Simulation summary

Q: What does PBEsol ΔSCF on r2SCAN+rVV10 geometries give for a Cl atom (bonded to Hf; one of 2 alike) of intact adsorbed HfCl4 on pristine (10$\bar{1}$0) facet of β-phase Si$_{3}$N$_{4}$ (coverage 0.76 per nm²) (remark: its lab check passed, but had no case like this; partly dissociated, with a bond stretched by over 18%; at best metastable, as a reacted form is lower)?
A: The Cl 2p3/2 core ionization energy (relative to the vacuum level of the surface with no adsorbate, calibrated using one experimental peak) is 205.11 eV.

Q: What does r2SCAN ΔSCF on r2SCAN+rVV10 geometries give for a Cl atom (bonded to Si of the surface; one of 2 alike) of reacted NbCl5 (split into Cl3Nb (on Co and Si) and 2 × Cl (on Si)) on (111)-oriented CoSi$_{2}$ with a bare surface ending in the atomic planes Si, Co, Si (coverage 0.91 per nm²) (remark: its lab check passed, but had no case like this; other products may be lower)?
A: The Cl 2p3/2 core-level binding energy (CLBE, Fermi-level reference, aligned to one measured peak) is 198.23 eV.

Task: estimate the HSE06 ΔSCF on r2SCAN+rVV10 geometries result for a Cl atom (in Cl2Si; bonded to Si, and to Al of the surface; Cl-Si 2.17 Å, Cl-surface Al 2.39 Å) of the adsorbed product of the step SiCl3* → SiCl2* + Cl* (earlier: Si2Cl6 dissociates at its bond to SiCl3; SiCl3 = trichlorosilyl) on Al$_{2}$O$_{3}$(0001) (α phase, clean surface) (coverage 0.73 per nm²) (remark: its lab check passed, but had no case like this; the product may have lower forms).
Answer: Cl 2p3/2 core ionization energy (relative to the vacuum level of the surface with no adsorbate, calibrated using one experimental peak) 205.97 eV

Q: What does r2SCAN ΔSCF on r2SCAN+rVV10 geometries give for a Cl atom (in Cl3Ge; bonded to Ge) of reacted GeCl4 (split into Cl3Ge (on Hf and O) and Cl (on Hf)) on clean monoclinic HfO$_{2}$($\bar{1}$11) slab (coverage 0.76 per nm²) (remark: its lab check passed, but had no case like this; other products may be lower)?
A: The Cl 2p3/2 core ionization energy (relative to the vacuum level of the surface with no adsorbate, calibrated using one experimental peak) is 205.64 eV.